{"compound": "Ru4Co4NiRh3", "space_group": "Fmm2", "method": "PBEsol", "theoretical energy band gap [eV]": 0.0}
{"compound": "AlPtMg", "space_group": "Pnma", "system": "neutral Al self-interstitial, vs. pure elements, 24 atoms/cell", "method": "PBEsol", "E_form [eV]": 1.8}
{"compound": "Cd3MgSeTe3 (11-20)", "space_group": "P3m1", "system": "11.3 Å thick film", "method": "HISS", "theoretical energy band gap [eV]": 2.6}
{"compound": "AuNb4SiC2", "space_group": "P-6m2", "system": "neutral C monovacancy, 32 atoms per supercell", "method": "PBEsol", "DOS near EF (about ±0.4 eV) [states/eV per atom]": 0.541}
{"compound": "Sn5Pt5Nb4", "space_group": "I-4", "system": "neutral Sn monovacancy (4-fold site), 28 atoms per supercell", "method": "HSE06", "remark": "doubtful: a hybrid seldom loses a moment, so this one has probably kept a false state from its start", "theoretical largest energy gap near the Fermi level [eV]": 0.448, "theoretical energy separation between the highest filled and lowest empty states [eV]": 0.000, "total spin moment per cell [μ_B]": 0.000, "maximum spin magnetic moment on a single atom [μ_B]": 0.000}
{"compound": "Ga2YSb", "space_group": "P4/mmm", "system": "neutral H interstitial, 32 atoms per supercell", "method": "r²SCAN", "DOS near EF (about ±0.4 eV) [states/eV per atom]": 0.339}
{"compound": "BiCu2Sc2", "space_group": "P4/mbm", "system": "neutral N interstitial, vs. pure elements, 30 atoms/cell", "method": "PET-OMat-S (machine-learned potential)", "remark": "doubtful: it relaxed to a cell whose proportions differ from the given one's by over 8%", "E_form [eV]": -1.5}
{"compound": "TiAl3-type Pd3V", "system": "Ag replacing Pd (site 1 of 2), 1-in-24 replacement", "method": "r²SCAN", "remark": "doubtful: it includes the strain energy of another functional's geometry", "substitution energy E_sub [eV]": 0.6}
{"compound": "Y2PTe", "space_group": "R-3m", "system": "neutral Te monovacancy, 28 atoms per supercell", "method": "r²SCAN", "mean radial displacement of the defect's first coordination shell (positive outward) [Å]": -0.030, "maximum host-atom displacement Δr_max [Å]": 0.043}
{"compound": "Gd3SbO3", "space_group": "C2/m", "system": "Ba replacing Gd (site 2 of 3), 8.33% Ba doping", "method": "HSE03", "remark": "not the ground state; doubtful: the k-mesh, or the interpolation on it, may be too coarse", "total spin moment per cell [μ_B]": 76}
{"compound": "IrK2Cl2Br4 (001)", "space_group": "C2/m", "system": "11.7 Å thick film", "method": "PBEsol", "DOS near EF (about ±0.2 eV) [states/eV per atom]": 0.748, "spin polarization P close to the Fermi level [%]": -53.42, "maximum spin magnetic moment on a single atom [μ_B]": 0.503}
{"compound": "CrAgRb2Cl6", "space_group": "Fm-3m", "system": "neutral Ag-on-Cr antisite defect, 40 atoms per supercell", "method": "DD-r²SCANH", "maximum spin magnetic moment on a single atom [μ_B]": 3.133}
{"compound": "AuRh4La2As3", "space_group": "P-4m2", "system": "neutral Rh self-interstitial, 30 atoms per supercell", "method": "MS-B86bl", "remark": "doubtful: the average over energy may be far from the value at the Fermi level itself, and can even change the other way", "DOS near EF (about ±0.4 eV) [states/eV per atom]": 0.539}
{"compound": "Zn2Ag2Ca", "space_group": "I4/mmm", "system": "Au replacing Ag, 1-in-10 replacement", "method": "r²SCAN", "substitution energy E_sub [eV]": -0.7}
{"compound": "Pt2IrMo3 (100)", "space_group": "P2/m", "system": "9.7 Å thick film", "method": "HSE06", "remark": "doubtful: it includes the strain energy of another functional's geometry", "surface energy σ [J m⁻²]": 2.7}
{"compound": "Fe3Y2Si", "space_group": "P6_3/mmc", "system": "Gd replacing Y, 1-in-12 replacement", "method": "r²SCAN", "remark": "doubtful", "substitution energy E_sub [eV]": 0.5}